Task: estimate the PBEsol result for Sc₂S₂Te (space group P-3m1).
Answer: bulk modulus B0 73 GPa